Calculated properties

Crystal	Space group	Method	Modulus of rigidity [GPa]	Young's modulus [GPa]
CoPdP	P4/nmm, #129	r2SCAN meta-GGA	72	194